DFT results

compound  system  method  remark  result
free-standing (100) slab of polar orthorhombic (Pca21) HfO₂ with 6 cation layers  c-axis polarization, NH-for-O substitution on both sides of the slab (1 per side, cell area 25 Å²)  r²SCAN on r²SCAN+rVV10 geometries  not checked against measurements; sensitive to the arrangement of H  size of the vacuum-level shift from one face to the other 0.00 eV
free-standing Hf₀.₅Zr₀.₅O₂ slab (parent phase: monoclinic P21/c, orientation: (010), cation layers: 6)  Hf/Zr in alternate layers, double-sided adsorption, 1 HF per side, cell area 27 Å²  r²SCAN+rVV10  not checked against measurements; sensitive to the arrangement of H  size of the vacuum-level shift from one face to the other 0.00 eV; IE shift vs. bare film (from bulk E_v, avg. of both faces) -0.32 eV
free-standing ZrO₂ slab (parent phase: monoclinic P21/c, orientation: (011), cation layers: 8)  3 HF adsorbed on each surface per 38 Å² cell  PBEsol on r²SCAN+rVV10 geometries  not checked against measurements; sensitive to the arrangement of H  size of the vacuum-level shift from one face to the other 0.00 eV